First-principles data

rev-vdW-DF2 gives the reaction CF2C(O)CHC(CF3)O* → CF3C(O)CHC(CF)O* + F* on Ru(0001) (remark: this method missed its lab check) an activation energy from the adsorbed reactant of 0.42 eV.
RPBE//rev-vdW-DF2 gives the loss of one F atom from adsorbed CF3 to the Ir(211) surface, leaving CF2* and F* an activation energy from the adsorbed reactant of 0.08 eV.
RPBE//rev-vdW-DF2 gives the dissociation of adsorbed MoOCl4 into adsorbed MoCl4 and O on B-precovered Mo(110) (23.2 B atoms per nm²) (in-plane cell area 1.12 nm²) (remark: an adsorbed state may be short-lived; an earlier saddle may be higher) an activation energy from the adsorbed reactant of 0.67 eV.
RPBE//rev-vdW-DF2 predicts that splitting of CCHCHCCHC* into CCHCHC* and CHC* on the (111) face of rhodium with preadsorbed nitrogen at 4.0 × 10¹⁴ cm⁻² (in-plane cell area 1.01 nm²) (remark: the layer rearranges into a higher form than its reference, and a lower one may exist) has an activation energy from the adsorbed reactant of 1.46 eV.